{"compound": "hafnium zirconium zinc oxide Hf₅ZrZn₂O₂", "space_group": "Amm2", "method": "r2SCAN", "calculated energy band gap [eV]": 0.0}
{"compound": "magnesium lanthanum zirconium oxide MgLa₂ZrO₆", "space_group": "P2₁/c", "method": "PBEsol", "remark": "doubtful", "CBM effective mass [m₀]": 2.67}
{"compound": "Ba3Al2Sn3", "space_group": "P21/m", "system": "neutral Ba vacancy (12-fold site), 32-atom cell, from the pure elements", "method": "r2SCAN", "E_f [eV]": 2.4}
{"compound": "α-NbPd₃", "system": "vanadium on the Pd site (site 2 of 2), 1 in 27", "method": "r2SCAN", "lattice constant a [Å]": 3.905, "lattice parameter c [Å]": 8.027, "avg. dopant–NN distance (12 neighbors) [Å]": 2.782, "per-atom volume change ΔV/V0 [%]": 0.243}
{"compound": "Rb2TlFeO4", "space_group": "I-4", "method": "PBEsol", "remark": "not the ground state", "C11 [GPa]": 100.9, "C12 [GPa]": 36.36, "C13 [GPa]": 39.18, "C33 [GPa]": 40.11, "C44 [GPa]": 22.05, "maximum zone-centre vibrational frequency of the computational cell [cm-1]": 552.0}
{"compound": "Mo2SiGe3", "space_group": "Cm", "system": "(010) surface, 9.8 Å film", "method": "vdW-DF3-opt1", "calculated energy band gap [eV]": 0.0}
{"compound": "intermetallic Pt₃CuNiAl₃", "space_group": "I4mm", "method": "PET-OMat-S (machine-learned potential)", "bulk modulus B0 [GPa]": 148}
{"compound": "intermetallic Fe₄PtPd₃", "space_group": "Pmma", "system": "neutral missing Pd atom (VPd) (site 3 of 3), 32-atom cell", "method": "r2SCAN", "mean density of states in a window of roughly ±0.4 eV centred on EF [states/eV per atom]": 0.670, "spin polarisation in the vicinity of the Fermi level [%]": -62.23, "total magnetization of the cell [Bohr magnetons]": 54.8, "largest on-site spin moment [Bohr magnetons]": 3.208}
{"compound": "Li2 Mn1 O6 Te1", "space_group": "C2", "system": "neutral missing Li atom (VLi) (6-fold site), 30-atom cell", "method": "r2SCAN", "average outward relaxation of the first-neighbor shell around the defect [Å]": 0.006, "largest host-atom relaxation distance [Å]": 1.562}
{"compound": "calcium palladium germanide CaPd₃Ge₂", "space_group": "P6₃/mmc", "system": "neutral missing Pd atom (VPd) (12-fold site), 36-atom cell", "method": "r2SCAN", "mean density of states in a window of roughly ±0.4 eV centred on EF [states/eV per atom]": 0.428}
{"compound": "Cr2InSe4", "space_group": "I41/amd", "method": "AM05", "mean density of states in a window of roughly ±0.4 eV centred on EF [states/eV per atom]": 0.375, "spin polarisation in the vicinity of the Fermi level [%]": 25.91, "largest on-site spin moment [Bohr magnetons]": 3.164}
{"compound": "intermetallic MgInSnBi", "space_group": "P4mm", "method": "r2SCAN", "remark": "doubtful", "⟨vF⟩ [10⁵ m/s]": 9.116}
{"compound": "intermetallic YSc₂Ir₃(110)", "space_group": "P4/mmm", "system": "9.1 Å film", "method": "r2SCAN", "mean density of states in a window of roughly ±0.2 eV centred on EF [states/eV per atom]": 0.518}
{"compound": "intermetallic TiNi₄", "space_group": "I4/m", "method": "WC", "remark": "doubtful: it includes the strain energy of another functional's geometry", "E_f [eV atom⁻¹]": -0.3}
{"compound": "tantalum silicide Ta₅Si₃", "space_group": "Fmmm", "system": "In on the Ta site (InTa) (11-fold site), 1 in 20", "method": "r2SCAN", "mean density of states in a window of roughly ±0.4 eV centred on EF [states/eV per atom]": 0.331}
{"compound": "anti-ThCr2Si2-type La₂BiO₂", "system": "S on the O site (SO), 1 in 10", "method": "optPBE-vdW", "substitutional energy [eV]": 4.2}
{"compound": "zirconium cobalt silicide Zr₂CoSi₂", "space_group": "C2/m", "method": "r2SCAN+rVV10", "E_f [eV atom⁻¹]": -0.9}
{"compound": "Rb2CuVS4", "space_group": "Fddd", "system": "(010) surface, 16.6 Å film", "method": "PBEsol", "E_vac − E_VBM [eV]": 4.4}
{"compound": "intermetallic Mg₃Y₃PdGa₂", "space_group": "P31m", "system": "neutral Pd antisite on the Ga site (PdGa), 27-atom cell", "method": "r2SCAN", "mean density of states in a window of roughly ±0.4 eV centred on EF [states/eV per atom]": 0.699}
{"compound": "intermetallic Ta₃Cu", "space_group": "Pm-3n", "method": "HLE17", "mean density of states in a window of roughly ±0.4 eV centred on EF [states/eV per atom]": 1.136}
{"compound": "calcium niobium bismuth oxide CaNbBi₂O₈", "space_group": "Cmmm", "system": "(010) surface plane, 10.7 Å film", "method": "HSE12", "mean density of states in a window of roughly ±0.2 eV centred on EF [states/eV per atom]": 0.084}
{"compound": "intermetallic VIr₂Al₈(001)", "space_group": "Immm", "system": "5.5 Å film", "method": "LDA", "remark": "doubtful: it includes the strain energy of another functional's geometry", "surface energy σ [J/m^2]": 2.4}
{"compound": "C2 Hf1 N2 Ti3(11-20)", "space_group": "R3m", "system": "7.7 Å film", "method": "PBEsol", "mean density of states in a window of roughly ±0.2 eV centred on EF [states/eV per atom]": 0.349}
{"compound": "barium iridium copper oxide Ba₂IrCuO₆", "space_group": "Fm-3m", "system": "Ni on the Cu site (NiCu), 1 in 4", "method": "vdW-DF2", "mean density of states in a window of roughly ±0.4 eV centred on EF [states/eV per atom]": 0.542, "spin polarisation in the vicinity of the Fermi level [%]": 21.08, "total magnetization of the cell [Bohr magnetons]": 15.49, "largest on-site spin moment [Bohr magnetons]": 1.636}